Simulation summary

DFT (PBE) gives Pb6S3SeTe2 [C2/m] a V/N of 30 Å³/atom.
PET-OMat-S (machine-learned potential) predicts that CeIn2As2 [P-3m1] has a V/N of 27 Å³/atom.